Simulation summary

Formula  System  Method  Shortest N(adsorbate)-Mo(surface) bond length [Å]
1,2,4-triazole adsorbed on bare Mo(110)  coverage 0.89 per nm², intact  rev-vdW-DF2  2.12